{"formula": "diamond cubic Si", "case": "hydrogen in an interstitial position, charge -1, C3v symmetry, local vibrational mode: the 2nd highest of 2, a bend or wag of H across its bond to Si, 2-fold degenerate", "xc": "PBEsol at r2SCAN's lattice", "remark": "may depend on the cell's size and k-points", "harmonic frequency ω [1/cm]": 684}
{"formula": "InGaZnO4", "sg": "P2/m", "case": "aluminum atom occupying a gallium lattice site next to the oxygen self-interstitial, net charge +2, row-wise ordering of Ga and Zn atoms", "xc": "r²SCAN", "atoms-in-molecules (AIM) charge of one zinc atom 3.1 Å from the defect's center [e]": 1.33, "atoms-in-molecules (AIM) charge of one zinc atom 3.2 Å from the defect's center [e]": 1.33, "atoms-in-molecules (AIM) charge of one indium atom 3.2 Å from the defect's center [e]": 1.94, "atoms-in-molecules (AIM) charge of one oxygen atom 3.3 Å from the defect's center [e]": -1.29, "atoms-in-molecules (AIM) charge of one oxygen atom 3.4 Å from the defect's center [e]": -1.26, "atoms-in-molecules (AIM) charge of one indium atom 3.4 Å from the defect's center [e]": 1.95}
{"formula": "bare, unpassivated (-111) surface of the monoclinic polymorph of ZrO2", "case": "C atom (bonded to O and 2 C) of intact adsorbed hexafluoroacetylacetone (enol), adsorbate coverage of 0.75 per nm²", "xc": "r2SCAN+rVV10", "remark": "at best metastable, as a reacted form is lower", "length of the C–O bond [Å]": 1.30, "shortest C–C bond [Å]": 1.35, "C-C bond length (max) [Å]": 1.52, "vertical distance above the highest heavy atom of the adsorbate-free surface [Å]": 1.7}
{"formula": "amorphous Si3N4 with 4.3 NH2 and 4.3 NH per nm²", "case": "RuO4 adsorbed on a full inhibitor layer of butanoic acid (bound by nPrCOOH + NH2* → C4H7O2* + NH3; 4.3 per nm²), 1.16 nm² cell", "xc": "optB88-vdW//r2SCAN+rVV10", "remark": "not checked against measurements; one patch of a glass that a learned potential made; the slab has a lower form", "energy of molecular adsorption, with negative values meaning bound [eV]": -0.65}
{"formula": "ferroelectric orthorhombic HfO2", "case": "lutetium atom occupying a hafnium lattice site, spin state with total moment 1 μB for defect charge 0 and 0 μB for defect charge -1", "xc": "HISS", "remark": "the same atoms are lower as another defect; the host itself traps this carrier about as well; this method missed its lab check", "ε(-1/0) − Ev [eV]": 1.02, "Ec − ε(-1/0) [eV]": 5.94}
{"formula": "otherwise H-covered Ge(110)", "case": "reaction AsCl3(g) → AsCl2* + Cl* (dissociative adsorption) at two bonded surface atoms (bare Ge and bare Ge), 1.36 nm² cell", "xc": "r2SCAN+rVV10", "remark": "this method missed its lab check on barriers", "Ea (relative to the adsorbed state) [eV]": 0.08, "apparent barrier referenced to separated reactants [eV]": -0.48, "reverse barrier [eV]": 1.66, "energetic span δE, max(Ej − Ei) with state j after state i [eV]": 0.08}
{"formula": "wurtzite AlN(0001) thin-film capacitor with its top and bottom Rh(110) electrodes shorted together", "case": "monodomain ferroelectric 8 cation layers thick, fcc Rh constrained to its in-plane lattice, abrupt interfaces", "xc": "r2SCAN+rVV10", "remark": "not checked against measurements", "out-of-plane zero-field polarization of the structure at the film center, relative to the layered hexagonal phase [μC/cm2]": 132.1, "D at the film center [μC/cm2]": 129.6, "out-of-plane strain ε33 at the film's midplane (reference: bulk at the same in-plane lattice) [%]": -0.2, "average out-of-plane polar off-centering of cations relative to anions in the bulk [Å]": 0.59}
{"formula": "sapphire (Al2O3)", "case": "rhodium atom occupying an aluminum lattice site, spin state with total moment 1 μB for defect charge +1 and 0 μB for defect charge 0", "xc": "r2SCAN + one-dimensional multiphonon theory with HSE06 coupling", "remark": "from an extrapolated curve; depends on where the coupling is taken; such values missed their lab check badly, and real capture can be far faster", "σp(T = 300 K) for direct multiphonon capture of a hole at a defect of charge 0 [cm²]": 1.5e-16}
{"formula": "a-InGaZnO (In:Ga:Zn = 1:3:6)", "case": "Ga atom (bonded to 5 O at 1.80 to 2.34 Å), defect-free, melt-quenched sample 1", "xc": "r²SCAN", "remark": "such values missed their lab check; a learned potential made the glass", "C_Q (e²qQ/h) of ⁷¹Ga [MHz]": 23.4, "EFG asymmetry parameter η": 0.17}
{"formula": "dissociation of adsorbed cyclo[C(CH2CH3)(SiH3)CHCHCHCH] into adsorbed EtCp and SiH3 on the Si-terminated (111) surface of NiSi2", "xc": "optB88-vdW//rev-vdW-DF2", "remark": "not checked against measurements", "ΔEr (each adsorbed species calculated separately) [eV]": -0.85}
{"formula": "alpha-MoSi2", "sg": "I4/mmm", "case": "Au on Mo's site", "xc": "RPBE", "remark": "not checked against measurements", "trace of the relaxation volume tensor [Å³]": 7.0, "strain derivative of the formation energy under tensile biaxial strain in the (001) plane [meV/%]": -194, "∂E_form/∂ε for [100] uniaxial loading with free lateral relaxation, tensile strain positive [meV/%]": -73}
{"formula": "individual Au atom on a free-standing 1H-MoSe2 membrane with a hole of one Mo atom and the six Se atoms bonded to it", "case": "relaxed adsorption geometry", "xc": "r2SCAN+rVV10", "net atomic charge of Au from Bader analysis [e]": -0.65, "minimum Au–Mo distance [Å]": 2.99}
{"formula": "clean Cu(111) compared with amorphous SiO2 with an OH density of 4.1 nm⁻²", "case": "initial uptake of RuO4 after the inhibitor trimethoxy(phenyl)silane (100 Pa; a layer with a one-molecule gap in each cell wherever it stays), precursor pressure at the surface 10 Pa", "xc": "transition-state theory on r2SCAN+rVV10 (no better than guessing on published processes)", "remark": "this method missed its lab check on sticking probabilities; first steps on ideal surfaces, not a film's selectivity; one patch of a glass that a learned potential made; the limits are for a further step that takes 1 s or no time; the slab has a lower form; this approach missed its lab check on selectivity; uptake on Cu(111) may be too high", "lower limit of the common logarithm of the Cu(111)-to-SiO2 uptake-rate ratio at 150 °C": 11.3, "lower limit of the common logarithm of the Cu(111)-to-SiO2 uptake-rate ratio at 250 °C": 10.0, "lower limit of the common logarithm of the Cu(111)-to-SiO2 uptake-rate ratio at 350 °C": 9.1, "upper limit of the common logarithm of the uptake rate on Cu(111) divided by that on SiO2, 150 °C": 23.4, "upper limit of the common logarithm of the uptake rate on Cu(111) divided by that on SiO2, 250 °C": 22.0, "upper limit of the common logarithm of the uptake rate on Cu(111) divided by that on SiO2, 350 °C": 21.1}
{"formula": "amorphous SiO_x (x = 1.5) in a supercell of composition Si44O66", "case": "reaction Si-Si + NH3 → Si-NH2 + H-Si of one molecule with one Si-Si bond, at one 2.29 Å bond picked as typical, with the attacked Si bonded to 2 O and 2 Si, and the leaving Si to 1 O and 3 Si at angles of 101°, 104° and 110° to the bond, at the transition state", "xc": "r2SCAN+rVV10", "remark": "the glass is a bond-switching model; other bonds change too", "imaginary wavenumber ν̃‡ with the spectator glass atoms fixed [1/cm]": 494, "attacked silicon to leaving silicon distance [Å]": 2.59, "distance of the molecule's nitrogen atom from the attacked silicon atom [Å]": 2.62, "r(N_mol···H_transferred) [Å]": 1.81, "interatomic distance between the departing Si and the migrating H [Å]": 1.68}
{"formula": "amorphous form of Ga2O3", "case": "H atom (of a hydroxyl; nearest O at 0.980 and 1.76 Å; its O has Ga at 1.89 Å (which has 5 O), Ga at 1.96 Å (5 O)) at interstitial H (charge -1; as a hydroxyl; nearest metals Ga at 2.4 Å, Ga at 2.4 Å, Ga at 2.5 Å, Ga at 2.8 Å and Ga at 3.2 Å)", "xc": "LAK on r2SCAN geometries", "remark": "such values missed their lab check, which had only other elements; a learned potential made the glass; metals trap two of the electrons, and in HSE06 such forms are almost never as stable as charge +1; includes a lasting rearrangement of the glass", "²H quadrupole coupling constant C_Q [MHz]": 0.238, "EFG asymmetry parameter η": 0.09}
{"formula": "gaseous Ti(NEtMe)2⁻", "case": "anion of: bis(ethylmethylamido)titanium", "xc": "ωB97M-V//ωB97X-D3(BJ)", "remark": "spin-contaminated", "ground-state 2S + 1 value": 2}
{"formula": "ZrCo2Si2", "sg": "I4/mmm", "xc": "r²SCAN", "remark": "not checked against measurements", "Si p contribution to the projected density of states at the Fermi level [%]": 11, "Si d-orbital share of the PDOS at EF [%]": 1}
{"formula": "RuSi(110) (CsCl structure type) with a single O atom adsorbed per surface supercell", "case": "simulation cell covering 96 Å² of surface", "xc": "LAK + Boltzmann transport", "remark": "the same calculation in r2SCAN missed its lab check on pure metals; a wider cell would probably scatter more", "drift-momentum loss fraction 1 − p on electron scattering (specular = 0)": 0.371, "current-direction-averaged slope of film resistivity versus inverse thickness per surface, thick-film limit [μΩ cm nm]": 11.99, "(ρ − ρ_bulk)·d per surface of a thick film, current parallel to [001] [μΩ cm nm]": 6.76, "(ρ − ρ_bulk)·d per surface of a thick film, current parallel to [1-10] [μΩ cm nm]": 17.34, "diffuse scattering cross section per defect [Å²]": 7.7, "added resistivity × thickness versus the clean surface, scaled to one defect per nm² [μΩ cm nm]": 2.49}
{"formula": "a-InGaZnO (In:Ga:Zn = 1:1:2)", "case": "Zn atom (bonded to 4 O at 1.93 to 2.03 Å), defect-free, melt-quenched sample 2", "xc": "r²SCAN", "remark": "such values missed their lab check; a learned potential made the glass", "C_Q(⁶⁷Zn) [MHz]": 17.9, "EFG asymmetry parameter η": 0.60}
{"formula": "the gas-phase ion-pair formation e⁻ + WS → W⁺ + S⁻ + e⁻", "xc": "B2GP-PLYP-D3(BJ)//ωB97X-D3(BJ)", "remark": "not checked against measurements; a ground state's spin is unsure; spin-contaminated", "thermochemical threshold at 0 K [eV]": 10.88}
{"formula": "C", "sg": "Fd-3m", "case": "Cl on C's site, charge +1, spin 1, about C2v symmetry", "xc": "PBEsol on HSE06 geometries", "sum of C atomic spin populations [electrons]": 1.71, "sum of Cl atomic spin populations [electrons]": 0.29}
{"formula": "product-side complex on the gas-phase ligand-exchange pathway from SnCl4 + Al(C2H5)3 to Sn(C2H5)Cl3 + Al(C2H5)2Cl", "case": "calculated as a singlet", "xc": "ωB97X-D3(BJ)", "Al–Cl distance (bond formed in the reaction) [Å]": 2.20, "Mayer bond order of the Al–Cl bond formed in the reaction": 0.82}
{"formula": "α-cristobalite SiO2(101) with 4.9 single silanols per nm²", "case": "reaction Hf-O-H* + SiCl4 → Hf-O-SiCl3* + HCl (next cycle's ligand exchange; following O-H* + HfCl4 → O-HfCl3* + HCl and then O-HfCl3* + H2O → O-HfCl2(OH)* + HCl and then O-HfCl2(OH)* + H2O → O-HfCl(OH)2* + HCl and then O-HfCl(OH)2* + H2O → O-Hf(OH)3* + HCl; the grafted Hf is bonded to one O and one OH of the surface), 1.63 nm² cell", "xc": "r2SCAN+rVV10", "new Si-O bond length in the product [Å]": 1.59, "new H-O bond length in the product [Å]": 0.97}
{"formula": "bare Mo(110)", "case": "reaction Ru(C6H6)(chd) → C12H13Ru* + H* (by C-H scission; Ru(C6H6)(chd) = (benzene)(1,3-cyclohexadiene)ruthenium), 1.12 nm² cell, gas at 10 Pa", "xc": "transition-state theory on rev-vdW-DF2//r2SCAN+rVV10", "remark": "this method missed its lab check on sticking probabilities; crowded by its periodic images; the adsorbed molecule has a nearly broken bond", "Arrhenius activation energy for reaction from the adsorbed state (250 °C) [eV]": 1.23, "common logarithm of the forward reaction rate coefficient (per second, from the adsorbed state) at 250 °C": 1.1}